Calculations on P2Pd8Sb (C2/m, #12) (-0.75% biaxial strain parallel to (100)) with r2SCAN meta-GGA yield a longest distance from Pd to its first shell of neighbours of 2.489 Å and a strain normal to the (100) plane of 0.802 %.
Calculations on PdAu2 (C2/m) (-3.6% uniaxial strain along [010]) with r2SCAN meta-GGA yield a longest distance from Pd to its first shell of neighbours of 2.949 Å and a mean transverse strain of 1.665 %.
Calculations on PdSn3 (Pmmn) with r2SCAN meta-GGA yield a longest distance from Pd to its first shell of neighbours of 2.803 Å.
Calculations on O6PdPtSe2 (P-1, #2) (-3% uniaxial deformation along [001]) with r²SCAN+rVV10 yield a longest distance from Pd to its first shell of neighbours of 2.020 Å.
With r2SCAN meta-GGA, we obtain for NbPdSi (Pnma, #62) (-1% biaxial strain parallel to (001)) a longest distance from Pd to its first shell of neighbours of 2.472 Å and a strain normal to the (001) plane of 0.980 %.
With r2SCAN meta-GGA, we obtain for Ag5AlPd (P1, #1) a longest distance from Pd to its first shell of neighbours of 3.028 Å.
With r2SCAN meta-GGA, we obtain for AlPd2Pt (Fmmm, #69) (+2% uniaxial deformation along [100]) a longest distance from Pd to its first shell of neighbours of 3.034 Å and a mean transverse strain of -0.915 %.
Calculations on AgPd5 (C2/m, #12) (+2% biaxial strain parallel to (001)) with r2SCAN meta-GGA yield a longest distance from Pd to its first shell of neighbours of 2.887 Å and a strain normal to the (001) plane of -1.794 %.
With r2SCAN meta-GGA, we obtain for Hf2PdN (Cmcm) (+2% uniaxial strain along [100]) a longest distance from Pd to its first shell of neighbours of 3.381 Å and a mean transverse strain of -0.525 %.
Calculations on FePd6Ni2 (Fmmm) (-1.2% biaxial strain in the (001) plane) with DFT (PBEsol) yield a longest distance from Pd to its first shell of neighbours of 2.788 Å and a strain normal to the (001) plane of 1.460 %.
With DFT (PBEsol), we obtain for Pt5PdCo6 (Immm) (+0.8% biaxial strain in the (001) plane) a longest distance from Pd to its first shell of neighbours of 2.645 Å and a strain normal to the (001) plane of -0.857 %.
Calculations on Co2NiPd6 (Fmmm, #69) (-1.5% biaxial strain parallel to (001)) with r2SCAN meta-GGA yield a longest distance from Pd to its first shell of neighbours of 2.833 Å and a strain normal to the (001) plane of 1.912 %.